formula; case; method; remark; result
(2×2) phase of fcc-site O on Ir(111) at 1/4 ML coverage; "C atom (in C4H11NSi; bonded to 3 H and C; one of 2 alike) of reacted SiH3(NEt2) (split into C4H11NSi (on Ir and O), OH (with O from the slab, with no bond to the surface) and H (on Ir)), surface concentration Γ = 0.98 nm⁻²"; RPBE ΔSCF on r²SCAN+rVV10 geometries; "not checked against measurements; other products may be lower; the hole is probably overscreened in this small cell"; core-level C 1s binding-energy shift (relative to C bonded to 3 H and C in gaseous SiH3(NEt2), after adding the adsorbate-free surface's work function) -0.27 eV
fluorine-terminated alpha-Al2O3(0001) with 15.3 bridging fluorine atoms per square nanometer; "C atom (in CH2; bonded to 2 H, and to F and Al of the surface) of reacted CH2 (turned into CH2F (with F from the slab, on Al)), surface concentration Γ = 0.73 nm⁻²"; r²SCAN ΔSCF on r²SCAN+rVV10 geometries; "not checked against measurements; other products may be lower"; "C 1s chemical shift referenced to the carbon atom bonded to 4 H in the free CH4 molecule 0.95 eV; initial-state C 1s chemical shift referenced to C bonded to 4 H atoms in the free CH4 molecule 2.70 eV; final-state contribution to the C 1s core-level shift relative to C bonded to 4 H in gas-phase CH4 -1.75 eV"
dehydrated a-SiO2 (strained, exposed Si sites, 1.4 free OH nm⁻²); "C atom (bonded to 2 H, N and C; one of 4 alike) of intact adsorbed SiH2(NEt2)2, surface concentration Γ = 0.69 nm⁻²"; r²SCAN ΔSCF on r²SCAN+rVV10 geometries; "not checked against measurements; one small patch, and a learned potential made the glass; the surface is metastable, as it has a lower form; at best metastable, as a reacted form is lower"; "C 1s binding energy shift relative to gas-phase SiH2[N(C2H5)2]2 (C bonded to 2 H, N and C) 0.93 eV; initial-state part of the C 1s shift (relative to C bonded to 2 H, N and C in gaseous SiH2(NEt2)2) 1.52 eV; final-state (screening) part of the C 1s shift (relative to C bonded to 2 H, N and C in gaseous SiH2(NEt2)2) -0.59 eV"
OH- and H-passivated Si(100)-2×1 (one of each per dimer, OH lining one side of the row and H the other); "C atom (bonded to 3 H and B; one of 3 alike) of intact adsorbed BMe3, surface concentration Γ = 0.85 nm⁻²"; r²SCAN ΔSCF on r²SCAN+rVV10 geometries; "not checked against measurements; the surface is metastable, as it has a lower form"; "core-level C 1s binding-energy shift (relative to C bonded to 3 H and B in gaseous BMe3) -2.34 eV; initial-state part of the C 1s shift (relative to C bonded to 3 H and B in gaseous BMe3) -0.64 eV; final-state (screening) part of the C 1s shift (relative to C bonded to 3 H and B in gaseous BMe3) -1.70 eV"
bare anatase TiO2(101); "C atom (in C9H21O3Ti; bonded to 3 H and C; one of 6 alike) of the adsorbed product of the step Ti(OiPr)4 → Ti(OiPr)3* + OiPr*, coverage 0.86 per nm²"; r²SCAN ΔSCF on r²SCAN+rVV10 geometries; "not checked against measurements; the product may have lower forms"; "core-level C 1s binding-energy shift (relative to C bonded to 3 H and C in gaseous Ti(OiPr)4) 0.16 eV; initial-state part of the C 1s shift (relative to C bonded to 3 H and C in gaseous Ti(OiPr)4) 1.23 eV; final-state (screening) part of the C 1s shift (relative to C bonded to 3 H and C in gaseous Ti(OiPr)4) -1.07 eV"
Mo(110) slab with a p(2×1) array of O adatoms in threefold-coordinated hollows (½ monolayer); "C atom (in C2H6N; bonded to 3 H and N; one of 2 alike) of reacted ZrCp(NMe2)3 (split into C9H17N2Zr (on Mo and O) and C2H6N (on Mo)), surface concentration Γ = 0.89 nm⁻²"; RPBE ΔSCF on r²SCAN+rVV10 geometries; "not checked against measurements; other products may be lower"; C 1s BE shift (adsorbate-free surface WF added, ref. C bonded to 3 H and N in ZrCp(NMe2)3 gas) -0.55 eV
bare (001) surface of C54-TiSi2; "C atom (bonded to 3 H and Zn, and to Ti of the surface; one of 2 alike) of intact adsorbed ZnMe2, surface concentration Γ = 0.64 nm⁻²"; PBEsol ΔSCF on r²SCAN+rVV10 geometries; "not checked against measurements; the thin slab distorts; the surface is metastable, as it has a lower form"; ΔBE C 1s + φ (ref. C bonded to 3 H and Zn in gaseous ZnMe2, φ of the adsorbate-free surface) -1.82 eV
AlN(10-10), with one NH2 on each top Al and one H on each top N; "C atom (in C2H5Zn; bonded to 2 H, C and Zn) of the adsorbed product of the step N-H* + ZnEt2 → N-ZnEt* + C2H6, coverage 1.08 per nm²"; HSE06 ΔSCF on r²SCAN+rVV10 geometries; "not checked against measurements; the product may have lower forms"; C 1s CLS relative to C bonded to 2 H, C and Zn in gas-phase DEZ -1.44 eV
clean m-HfO2(001); "C atom (in C6H15O3Si; bonded to 2 H, O and C; C-O 1.49 Å, C-C 1.50 Å) of reacted Si(OEt)4 (split into C6H15O3Si (on Hf and O) and C2H5O (on Hf)), surface concentration Γ = 0.95 nm⁻²"; r²SCAN ΔSCF on r²SCAN+rVV10 geometries; "not checked against measurements; the surface is metastable, as it has a lower form; other products may be lower"; "C 1s binding energy shift relative to the C bonded to 2 H, O and C in Si(OEt)4 vapor 0.93 eV; initial-state part of the C 1s shift (relative to C bonded to 2 H, O and C in gaseous Si(OEt)4) 2.30 eV; final-state (screening) part of the C 1s shift (relative to C bonded to 2 H, O and C in gaseous Si(OEt)4) -1.37 eV"
bare hexagonal La2O3(0001); "C atom (in C2H6N; bonded to 3 H and N, and to La of the surface; C-N 1.47 Å, C-surface La 3.06 Å) of the adsorbed product of the step Hf(NMe2)4 → Hf(NMe2)3* + NMe2*, coverage 0.83 per nm²"; r²SCAN ΔSCF on r²SCAN+rVV10 geometries; "not checked against measurements; the product may have lower forms; a little less sure, as it converged slowly"; "core-level C 1s binding-energy shift relative to C bonded to 3 H and N in gaseous Hf(NMe2)4, a mean over 8 such atoms -1.08 eV; ΔEFS for C 1s relative to C bonded to 3 H and N in gaseous Hf(NMe2)4, mean of 8 such atoms -1.28 eV"
clean Cu(111) surface; "C atom (bonded to 3 H and N; one of 4 alike) of intact adsorbed Hf(NEtMe)4, surface concentration Γ = 0.67 nm⁻²"; r²SCAN ΔSCF on r²SCAN+rVV10 geometries; not checked against measurements; "core-level C 1s binding-energy shift (relative to C bonded to 3 H and N in gaseous Hf(NEtMe)4, a mean over 4 such atoms, after adding the adsorbate-free surface's work function) -0.62 eV; initial-state part of the C 1s shift (relative to C bonded to 3 H and N in gaseous Hf(NEtMe)4, a mean over 4 such atoms, after adding the adsorbate-free surface's work function) 1.45 eV; final-state (screening) part of the C 1s shift (relative to C bonded to 3 H and N in gaseous Hf(NEtMe)4, a mean over 4 such atoms, after adding the adsorbate-free surface's work function) -2.07 eV"
(111) surface of TiN with a full oxygen overlayer where the next nitrogen layer would lie and hydrogen on every third oxygen atom; "C atom (bonded to H and 2 C; one of 5 alike) of intact adsorbed benzaldehyde, surface concentration Γ = 1.08 nm⁻²"; RPBE ΔSCF on r²SCAN+rVV10 geometries; "not checked against measurements; an idealized termination; a bond of the surface opens"; core-level C 1s binding-energy shift (relative to C bonded to H and 2 C in gaseous benzaldehyde, a mean over 5 such atoms, after adding the adsorbate-free surface's work function) -2.93 eV
bare β-Si3N4(10-10); "C atom (bonded to H, 2 C and Ru; one of 10 alike) of intact adsorbed RuCp2, coverage 0.76 per nm²"; r²SCAN ΔSCF on r²SCAN+rVV10 geometries; not checked against measurements; "core-level C 1s binding-energy shift (relative to C bonded to H, 2 C and Ru in gaseous RuCp2) 1.45 eV; initial-state part of the C 1s shift (relative to C bonded to H, 2 C and Ru in gaseous RuCp2) 2.50 eV; final-state (screening) part of the C 1s shift (relative to C bonded to H, 2 C and Ru in gaseous RuCp2) -1.05 eV"
(111) facet of MgO, hydroxylated to 13.1 bridging OH per nm²; "C atom (in C5H5MgO3; bonded to H and 2 C; C-C 1.36 to 1.50 Å) of the adsorbed product of the step O-Mg(C5H5)* + O3 → O-Mg(C5H5O3)* (earlier: MgCp2 binds at O-H and loses Cp as CpH), surface concentration Γ = 1.09 nm⁻²"; HSE06 ΔSCF on r²SCAN+rVV10 geometries; "not checked against measurements; the product may have lower forms"; C 1s binding energy shift relative to C bonded to H, 2 C and Mg in gas-phase MgCp2 -3.09 eV
Ru(0001) with a quarter monolayer of atomic oxygen adsorbed at hcp hollows in a (2×2) arrangement; "C atom (bonded to 2 H, N and C; C-N 1.47 Å, C-C 1.52 Å; one of 2 alike) of intact adsorbed SiH2(NEt2)2, surface concentration Γ = 0.57 nm⁻²"; PBEsol ΔSCF on r²SCAN+rVV10 geometries; "not checked against measurements; partly dissociated, with a bond stretched by over 18%; at best metastable, as a reacted form is lower; a bond of the surface opens"; core-level C 1s binding-energy shift (relative to C bonded to 2 H, N and C in gaseous SiH2(NEt2)2, after adding the adsorbate-free surface's work function) -0.45 eV
clean W(110) surface; "C atom (bonded to H and 2 C, and to W of the surface; C-C 1.44 to 1.47 Å, C-surface W 2.19 Å; one of 2 alike) of intact adsorbed benzaldehyde, surface concentration Γ = 0.88 nm⁻²"; RPBE ΔSCF on r²SCAN+rVV10 geometries; not checked against measurements; core-level C 1s binding-energy shift (relative to C bonded to H and 2 C in gaseous benzaldehyde, C-C 1.39 Å, after adding the adsorbate-free surface's work function) -2.03 eV
clean Pt(111) surface; "C atom (in C11H10Co2O5; bonded to 2 C and 2 Co) of the adsorbed product of the step CCTBA → CO* + C11H10Co2O5* (CCTBA dissociates at its Co-C bond), surface concentration Γ = 0.94 nm⁻²"; PBEsol ΔSCF on r²SCAN+rVV10 geometries; "not checked against measurements; the program warned about the relaxation's electronic state; the product may have lower forms"; core-level C 1s binding-energy shift (relative to C bonded to 2 C and 2 Co in gaseous CCTBA, after adding the adsorbate-free surface's work function) -1.17 eV
clean Al(111) surface; "C atom (bonded to 3 H and N; one of 8 alike) of intact adsorbed Ti(NMe2)4, surface concentration Γ = 0.91 nm⁻²"; RPBE ΔSCF on r²SCAN+rVV10 geometries; "not checked against measurements; partly dissociated, with a bond stretched by over 18%"; core-level C 1s binding-energy shift (relative to C bonded to 3 H and N in gaseous Ti(NMe2)4, a mean over 8 such atoms, after adding the adsorbate-free surface's work function) -1.04 eV
clean Rh(111) surface; "C atom (in C5H5Co; bonded to H, 2 C and Co; one of 5 alike) of the adsorbed product of the step Co(C5H5)(CO)* → Co(C5H5)* + CO* (earlier: CoCp(CO)2 dissociates at its bond to CO), surface concentration Γ = 1.01 nm⁻²"; r²SCAN ΔSCF on r²SCAN+rVV10 geometries; "not checked against measurements; may be in another magnetic state; the product may have lower forms"; "core-level C 1s binding-energy shift (relative to C bonded to H, 2 C and Co in gaseous CoCp(CO)2, after adding the adsorbate-free surface's work function) -1.83 eV; initial-state part of the C 1s shift (relative to C bonded to H, 2 C and Co in gaseous CoCp(CO)2, after adding the adsorbate-free surface's work function) 0.52 eV; final-state (screening) part of the C 1s shift (relative to C bonded to H, 2 C and Co in gaseous CoCp(CO)2, after adding the adsorbate-free surface's work function) -2.35 eV"
SiO2 on (11-20) 4H-SiC; "C atom (bonded to 3 Si at 1.75 to 1.78 Å; 2.9 Å from the defect's centre; 1.0 Å into the 4H-SiC from the interface) at a C vacancy (charge 0; 2.2 Å into the 4H-SiC from the interface) in a stack"; HSE06 ΔSCF; "atoms' shifts narrowly missed their lab check; one small model of the interface; atoms move off their sites"; EB(C 1s, with defect) − EB(C 1s, same atom without defect) -3.84 eV
GaN(10-10), with one NH2 on each top Ga and one H on each top N; "C atom (in C5H7O2, which has no bond to the surface; bonded to 3 H and C; one of 2 alike) of reacted acetylacetone (enol) (split into C5H7O2 (with no bond to the surface) and H (on N)), coverage 1.01 per nm²"; PBEsol ΔSCF on r²SCAN+rVV10 geometries; "not checked against measurements; other products may be lower"; core-level C 1s binding-energy shift relative to C bonded to 3 H and C in gaseous Hacac, a mean over 2 such atoms -1.76 eV
clean GaAs(110); C atom (bonded to H, O and 2 C) of intact adsorbed iPrOH, surface concentration Γ = 0.74 nm⁻²; HSE06 ΔSCF on r²SCAN+rVV10 geometries; not checked against measurements; core-level shift of C 1s relative to C bonded to H, O and 2 C in gaseous iPrOH -0.24 eV
bare Pnma-NiSi(010) (shortest cell edge along b); "C atom (bonded to 3 H and C; one of 9 alike) of intact adsorbed Ta(NtBu)(NEt2)3, surface concentration Γ = 0.44 nm⁻²"; r²SCAN ΔSCF on r²SCAN+rVV10 geometries; "not checked against measurements; the thin slab distorts; the surface is metastable, as it has a lower form"; "core-level C 1s binding-energy shift (relative to C bonded to 3 H and C in gaseous Ta(NtBu)(NEt2)3, a mean over 9 such atoms, after adding the adsorbate-free surface's work function) 0.37 eV; initial-state part of the C 1s shift (relative to C bonded to 3 H and C in gaseous Ta(NtBu)(NEt2)3, a mean over 9 such atoms, after adding the adsorbate-free surface's work function) 1.40 eV; final-state (screening) part of the C 1s shift (relative to C bonded to 3 H and C in gaseous Ta(NtBu)(NEt2)3, a mean over 9 such atoms, after adding the adsorbate-free surface's work function) -1.03 eV"
hydroxylated m-ZrO2(-111) at a bridging OH coverage of 4.5 nm⁻²; "C atom (in C9H24N3Zr; bonded to 3 H and N; one of 3 alike) of the adsorbed product of the step O-H* + Zr(NEtMe)4 → O-Zr(NEtMe)3* + HNEtMe, surface concentration Γ = 0.75 nm⁻²"; HSE06 ΔSCF on r²SCAN+rVV10 geometries; "not checked against measurements; the product may have lower forms"; shift in C 1s binding energy from C bonded to 3 H and N in gas-phase Zr(NEtMe)4 (mean over 4 atoms) -0.83 eV